r2SCAN predicts that a (001) film of Ba3Sr (about 14 Å thick ({110} on the underlying cubic axes)) has a density of states within about 0.2 eV of the Fermi level of 1.372 states/eV per atom. HSE06 predicts that As substituting for Sn (site 3 of 3) in AuCu7Sn8 (P2/m) (1 in 16) has a density of states within about 0.4 eV of the Fermi level of 0.290 states/eV per atom. TM predicts that Cl$_{4}$F$_{2}$KRe (I4/mmm, no. 139) has a density of states within about 0.4 eV of the Fermi level of 0.437 states/eV per atom, a spin polarisation near the Fermi level of 99.43 % and a largest spin moment on one atom of 1.537 μB. r2SCAN+rVV10 predicts that Cu$_{3}$NiPt$_{2}$(001) (I4$_{1}$/amd, no. 141) (11.0 Å film) has a surface energy of 2.26 J/m2. optB88-vdW predicts that the neutral Cd$_{\mathrm{i}}$ defect in ordered Cd$_{0.6}$Zn$_{0.4}$S (Imm2, no. 44) (30-atom cell, from the pure elements) (remark: doubtful: it includes the strain energy of another functional's geometry) has a defect formation energy of 3.22 eV. HSE06 predicts that Co$_{2}$CuNi(11$\bar{2}$0) (P3m1, no. 156) (4.9 Å film) (remark: doubtful: it includes the strain energy of another functional's geometry) has a surface energy of 1.66 J/m2. PBEsol predicts that the (100) surface of Mn2Ga5 (P4/mbm) (4.3 Å film) has a net moment of 0.52 μB/atom. PBEsol gives PdZn$_{5}$(10$\bar{1}$0) (P$\bar{6}$2m, no. 189) (16.3 Å film) a density of states within about 0.2 eV of the Fermi level of 0.206 states/eV per atom. PBEsol+DMFT predicts that the (001) surface of FeGeO3 clinopyroxene (C2/c) (5.0 Å film) has a largest lasting moment of a d shell in the paramagnet of 3.865 μB and a largest instantaneous moment of a d shell of 3.884 μB. HSE06 predicts that CoIr$_{2}$Zn(100) (I$\bar{4}$m2, no. 119) (3.7 Å film) (remark: doubtful) has a work function of 3.83 eV. PBEsol predicts that AlIrLiTa(110) (F$\bar{4}$3m, no. 216) (6.5 Å film) has a work function of 3.89 eV. PBEsol gives NiRh$_{3}$(110) (Pmmm, no. 47) (8.6 Å film) a surface energy of 2.36 J/m2. SevenNet-l3i5+D3(BJ) (machine-learned potential) predicts that the Cu$_{\mathrm{Cd}}$ defect (site 3 of 3) in Cd$_{3}$Ga$_{2}$HfO$_{8}$ (P1, no. 1) (1 in 6) has a substitution energy of 1.40 eV. PET-MAD-S 1.6 (machine-learned potential) predicts that C$_{3}$Mg$_{2}$(001) (Pnnm, no. 58) (7.4 Å film) has a surface energy of 1.12 J/m2. HSE06 gives the Na$_{\mathrm{Rb}}$ defect in Br$_{5}$RbSn$_{2}$ (Fmmm, no. 69) (1 in 4) a substitution energy of 0.96 eV. PBEsol predicts that CaAgGe2 (Pnma) has a density of states within about 0.4 eV of the Fermi level of 0.271 states/eV per atom, a shear modulus (Hill average) of 26.93 GPa, a Young's modulus (Hill average) of 70.34 GPa, a Poisson's ratio (Hill average) of 0.306, a longitudinal speed of sound in a polycrystal of 4.045 km/s and a transverse speed of sound in a polycrystal of 2.139 km/s. WC predicts that the (10-10) surface of Ni3Sn (P63/mmc) (4.5 Å film) (remark: doubtful) has a work function of 4.55 eV. SG4 gives the Bi$_{\mathrm{W}}$ defect in MoReS$_{8}$W$_{2}$ (Imm2, no. 44) (1 in 4) a density of states within about 0.4 eV of the Fermi level of 0.402 states/eV per atom. LDA predicts that the neutral Tl$_{\mathrm{i}}$ defect in AgF$_{6}$SnTl (P312, no. 149) (27-atom cell) has a calculated widest gap near the Fermi level of 1.792 eV and a calculated gap between filled and empty levels of 0.145 eV. PBEsol gives the Ga$_{\mathrm{Zn}}$ defect in C$_{2}$PTa$_{4}$Zn (P$\bar{6}$m2, no. 187) (1 in 4) a density of states within about 0.4 eV of the Fermi level of 0.325 states/eV per atom. r2SCAN gives the Se$_{\mathrm{O}}$ defect (site 1 of 2) in O$_{3}$Rh$_{2}$(II) (1 in 24) a substitution energy of 3.59 eV. HSE06 gives AlNb$_{2}$Ta(110) (P4/mmm, no. 123) (7.2 Å film) a calculated band gap of 0.00 eV. PBEsol predicts that Cs$_{2}$F$_{6}$Fe(11$\bar{2}$0) (P$\bar{3}$m1, no. 164) (9.1 Å film) has an ionization energy of 5.69 eV. SevenNet-l3i5 (machine-learned potential) predicts that CoGe$_{4}$Nb$_{4}$Pt$_{3}$ (Pm, no. 6) has a bulk modulus of 191 GPa. r2SCAN+SOC gives CaFeO2 (P4/mmm) a net moment of 1.00 μB/atom. PBEsol predicts that AlOSr$_{3}$ (Pm$\bar{3}$m, no. 221) has a volume of 26.8 Å³/atom. r2SCAN gives the neutral Sr$_{\mathrm{i}}$ defect in Cu$_{3}$Ge$_{2}$Sr (P6$_{3}$/mmc, no. 194) (36-atom cell) a largest shift of a host atom of 0.528 Å. HSE06 gives the neutral V$_{\mathrm{In}}$ defect in AsGa$_{3}$InSb$_{3}$ (Cm, no. 8) (32-atom cell, from the pure elements) (remark: doubtful: it includes the strain energy of another functional's geometry) a defect formation energy of 0.60 eV. LDA gives Ga4N3P (R3m) a density of states within about 0.4 eV of the Fermi level of 0.061 states/eV per atom. r2SCAN predicts that the neutral V$_{\mathrm{K}}$ defect in K$_{2}$LaO$_{6}$Ru (Fm$\bar{3}$m, no. 225) (30-atom cell, from the pure elements) has a defect formation energy of 4.12 eV. PBEsol gives AgCuLa$_{2}$ (P4/mmm, no. 123) an energy of formation of -0.15 eV/atom. r2SCAN+SOC predicts that Zr3Ti2TaN6 (C2/m) (remark: doubtful: it includes the strain energy of another functional's geometry) has an energy of formation of -1.77 eV/atom.